Simulation summary

formula, symmetry, theory, result
ordered AuHgScTe0.5S2.5, P1, HSE, crystal density 6.102 g/cm^3; nearest-neighbor distance averaged over all atoms 2.414 Å; a 7.163 Å; length of lattice vector b 7.265 Å; c-axis length 7.534 Å; mean distance between the gold site and the 4 closest atoms 2.803 Å
Na2PbGeSe4, Cm, r²SCAN, direction-averaged hole mass mh (harmonic mean) 0.764 m0